| formula | space group | method | cell volume per atom [A^3/atom] |
|---|---|---|---|
| cubic Kr | Im3̄m | HSE06+D3 | 55.5 |
| tetragonal MgZrZn intermetallic | P4/nmm | r²SCAN+D3(BJ)-ATM | 19.2 |